Calculated properties

When Pt and Ta on each other's sites in TaPt3 in Pmmn (charge: 0) is calculated with r²SCAN, the formation energy of a close antisite pair is 2.40 eV. We ran r²SCAN on a pair of Mo_Se and Se_Mo antisite defects in Mo15Se19 in R-3c (charge: 0) and found that its formation energy of a close antisite pair is 4.69 eV. When a pair of Ca_Nb and Nb_Ca antisite defects in Ca3NbN3 in Cmcm (charge: 0) is calculated with r²SCAN, the formation energy of a close antisite pair is 3.05 eV. We ran r²SCAN on S and Zn on each other's sites in 6H-ZnS in P63mc (charge: 0) (remark: ends as another defect, in which an exchanged atom lies far from the site that it was given) and found that its formation energy of a close antisite pair is 7.63 eV. We ran r²SCAN on a pair of Fe_Y and Y_Fe antisite defects in filled skutterudite YFe4P12 (charge: 0) and found that its formation energy of a close antisite pair is 6.64 eV. We ran r2SCAN+rVV10 on a pair of Hf_S and S_Hf antisite defects in HfS2 in R-3m (charge: 0) (remark: ends as another defect, in which an exchanged atom lies far from the site that it was given) and found that its formation energy of a close antisite pair is 9.54 eV. When a pair of Ca_Ni and Ni_Ca antisite defects in CaNi4O8 in R-3m (charge: 0) is calculated with r2SCAN+U, the formation energy of a close antisite pair is 2.62 eV. We ran r²SCAN on a pair of Sc_Y and Y_Sc antisite defects in YScO3 in Ibca (charge: 0) and found that its formation energy of a close antisite pair is -0.08 eV. We ran r²SCAN on a pair of Sb_Sc and Sc_Sb antisite defects in half-Heusler ScPtSb (charge: 0) and found that its formation energy of a close antisite pair is 4.89 eV. When the Nb–V exchange defect in NbVO5 in Pnma (charge: 0) is calculated with r²SCAN, the formation energy of a close antisite pair is 1.30 eV. We ran r²SCAN on Ag and Zn on each other's sites in AgZnCr4Se8 in F-43m (charge: 0) and found that its formation energy of a close antisite pair is -0.20 eV. We ran r²SCAN on a pair of B_O and O_B antisite defects in α-B2O3 in P3121 (charge: 0) (remark: ends as another defect, in which an exchanged atom lies far from the site that it was given) and found that its formation energy of a close antisite pair is 8.30 eV. We ran r2SCAN+rVV10 on a pair of C_N and N_C antisite defects in ZnC4N6 in Pnma (charge: 0) and found that its formation energy of a close antisite pair is 2.06 eV. We ran r²SCAN on Ag and Sb on each other's sites in AgSbO3 in Fd-3m (charge: 0) (remark: Another defect let the crystal relax to a form that is 4 meV per atom lower, so the crystal is unstable at 0 K) and found that its formation energy of a close antisite pair is 4.95 eV. We ran r²SCAN on a pair of Sc_Y and Y_Sc antisite defects in YSc4Al5 in P4/mmm (charge: 0) and found that its formation energy of a close antisite pair is 0.21 eV. When a pair of Ir_Si and Si_Ir antisite defects in CaBe2Ge2-type LaIr2Si2 (charge: 0) is calculated with r²SCAN, the formation energy of a close antisite pair is 1.88 eV. When a pair of Ti_Y and Y_Ti antisite defects in Y5TiN6 in C2/m (charge: 0) is calculated with r²SCAN, the formation energy of a close antisite pair is -0.15 eV. When a pair of La_Nb and Nb_La antisite defects in scheelite LaNbO4 (charge: 0) is calculated with r²SCAN, the formation energy of a close antisite pair is 3.18 eV. We ran r2SCAN+rVV10 on a pair of As_Si and Si_As antisite defects in SiAs4Se8 in F-43m (charge: 0) and found that its formation energy of a close antisite pair is 1.02 eV. We ran r²SCAN on a pair of Ag_In and In_Ag antisite defects in AgAu9In2 in P4/mmm (charge: 0) and found that its formation energy of a close antisite pair is -0.13 eV. When a pair of P_S and S_P antisite defects in RuPS in P21/c (charge: 0) is calculated with r²SCAN, the formation energy of a close antisite pair is -0.07 eV. When a pair of In_Nb and Nb_In antisite defects in Ba2InNbO6 in Fm-3m (charge: 0) is calculated with r²SCAN, the formation energy of a close antisite pair is 0.95 eV. When a pair of O_P and P_O antisite defects in sarcopside-type Ni3(PO4)2 (charge: 0) is calculated with r2SCAN+U (remark: ends as another defect, in which an exchanged atom lies far from the site that it was given), the formation energy of a close antisite pair is 11.99 eV. We ran r²SCAN on a pair of N_O and O_N antisite defects in sinoite (Si2ON2) (charge: 0) and found that its formation energy of a close antisite pair is 2.26 eV. When the V–W exchange defect in V2WO8 in Cm (charge: 0) is calculated with r²SCAN, the formation energy of a close antisite pair is 0.11 eV. We ran r²SCAN on a pair of Ba_Pd and Pd_Ba antisite defects in BaPd2S4 in P21/m (charge: 0) (remark: ends as another defect, in which an exchanged atom lies far from the site that it was given) and found that its formation energy of a close antisite pair is 1.87 eV. When a pair of Na_Pa and Pa_Na antisite defects in Na2PaBr6 in P42/mnm (charge: 0) is calculated with r2SCAN+rVV10, the formation energy of a close antisite pair is 2.95 eV. When Sc and V on each other's sites in Sc2VIr5B2 in P4/mbm (charge: 0) is calculated with r²SCAN, the formation energy of a close antisite pair is 0.88 eV. We ran r2SCAN+rVV10 on a pair of Sb_Sn and Sn_Sb antisite defects in SnSb2Te4 in R-3m (charge: 0) and found that its formation energy of a close antisite pair is 0.19 eV. When a pair of Sn_Sr and Sr_Sn antisite defects in Ruddlesden-Popper Sr2SnO4 in I4/mmm (charge: 0) is calculated with r²SCAN, the formation energy of a close antisite pair is 4.50 eV. We ran r²SCAN on a pair of Au_Si and Si_Au antisite defects in Ni3AuSi6 in R-3m (charge: 0) and found that its formation energy of a close antisite pair is 1.44 eV. When a pair of Al_Pd and Pd_Al antisite defects in PdAl2 in Fm-3m (charge: 0) is calculated with r²SCAN, the formation energy of a close antisite pair is 2.19 eV.